Compound, Symmetry, Functional, Result, lab value
ZnSiAs2 (zinc silicon arsenide), "P-4m2, no. 115", r2SCAN, density 4.72 g/cm³; cohesive energy 3.19 eV/atom, "ZnSiAs2 (chalcopyrite, I-42d): density = 4.7 g/cm³"
Al5Ru4Ni, "P4/m, no. 83", r2SCAN, density 7.63 g/cm³; energy above competing phases 8 meV/atom; cohesive energy 5.53 eV/atom; states at Fermi level 0.64 per eV per atom, -
CrAlF6, "R-3, no. 148", r2SCAN, density 3.58 g/cm³; energy above competing phases 8 meV/atom; cohesive energy 5.02 eV/atom, -
Ga2Ni3La5Si3BrF, "R3m, no. 160", r2SCAN, density 5.94 g/cm³; energy above competing phases 48 meV/atom; cohesive energy 4.91 eV/atom; states at Fermi level 0.59 per eV per atom, -
RbLa15Ge6Te12, P-31m, r2SCAN, density 5.34 g/cm³; energy above competing phases 115 meV/atom; cohesive energy 4.74 eV/atom; states at Fermi level 0.41 per eV per atom, -
Cu2La4O, "I4/mmm, no. 139", r2SCAN+rVV10, density 6.59 g/cm³; energy above competing phases 50 meV/atom; cohesive energy 4.94 eV/atom; states at Fermi level 0.84 per eV per atom, -
IrPt3Cu8Te7I8, "Cm, no. 8", r2SCAN, density 6.88 g/cm³; energy above competing phases 87 meV/atom; cohesive energy 3.23 eV/atom; states at Fermi level 0.12 per eV per atom, -
In2Si4O9, P63/m, r2SCAN, density 4.34 g/cm³; energy above competing phases 141 meV/atom; cohesive energy 5.73 eV/atom, -